RPBE//rev-vdW-DF2 gives the reaction MoO2(acac)2* → MoO2(acac)* + acac* on Mo(110) precovered with 9.1 H per nm² (1.75 nm² cell, acac: acetylacetonate) (remark: the barrier may be too high, as the path starts above the reactants' lowest state; the path may rise further; only an estimate, as no saddle converged) an activation barrier relative to the adsorbed reactant of 1.48 eV and a TS energy vs. gas-phase reactant of -0.74 eV.
RPBE//rev-vdW-DF2 predicts that CH₂C* dissociation to CHC* + H* at the (10-11) surface of ruthenium has an activation barrier relative to the adsorbed reactant of 0.46 eV.